PBEsol gives AuCuLiPSe4 in I-4 (+0.5% [001] uniaxial strain) (remark: without LO-TO splitting) a highest zone-center phonon of 378 cm-1.
r2SCAN+SOC predicts that GaInPSb in P4/nmm has a volume of 22.9 Å³/atom.
LDA predicts that HfNb5 in Cmmm (pressure: 7.5 GPa) has a density of states within about 0.2 eV of the Fermi level of 1.428 states/eV per atom.
r2SCAN gives potassium calcium bromide in Cmcm a lowest optical phonon at the zone centre (negative if imaginary) of 40.95 cm⁻¹.